Simulation summary

Mo5Cr3N8 [Pmm2], neutral Mo vacancy (site 3 of 4), 32-atom cell, from the pure elements by HSE06 (remark: doubtful: it includes the strain energy of another functional's geometry) => formation energy E_f 1.69 eV
Mg5STe4(100) [I-4m2, #119], 4.5 Å film by mBEEF (remark: doubtful: the cells may differ in a second way, such as a distortion that only some of them made, so their differences needn't come from the stated change) => ionization energy 6.00 eV
BeZnSn2As4(100) [I-42m, #121], 5.8 Å film by r2SCAN => vacuum work function 4.66 eV
Sn3TeSe3 [P21/m], neutral Se vacancy (4-fold site), 28-atom cell by PBEsol => density of electronic states g(E) within roughly 0.4 eV on either side of the Fermi level 0.349 states/eV per atom